bare (100) face of TiN vs. amorphous SiO2 with 4.1 OH per nm², initial uptake of MoCl5 after the inhibitor hexanethiol (100 Pa; a layer with a one-molecule gap in each cell wherever it stays), precursor at 10 Pa | transition-state theory on r2SCAN+rVV10 (no better than guessing on published processes) (remark: this method missed its lab check on sticking probabilities; first steps on ideal surfaces, not a film's selectivity; one patch of a glass that a learned potential made; the slab has a lower form; this approach missed its lab check on selectivity; uptake on SiO2 may be too low; uptake on TiN(100) is rough) | log₁₀ of the uptake selectivity ratio, TiN(100) over SiO2, at 550 °C 1.6